* In2AlPSb2 [Cm], (010) surface, 4.4 Å film: DFT-HSE06 electron affinity 3.41 eV
* In4Te2SeS [P3m1], Sb substituting for Se, 1 in 4: r2SCAN+D3(BJ)-ATM (remark: doubtful) net spin moment of the cell 0.209 μB, largest spin moment on one atom 0.039 μB
* GaP(1 1 0), 5.8 Å thick: HSE06@PBE theoretical smallest direct gap 1.540 eV; vs experiment: bulk GaP (F-43m): smallest direct gap = 2.88 eV
* GeSb2Se2Te2 [R3m], V(Te)^{0} defect (3-fold site), 28-site supercell: DFT-PBE theoretical widest gap near the Fermi level 0.319 eV, theoretical gap between filled and empty levels 0.319 eV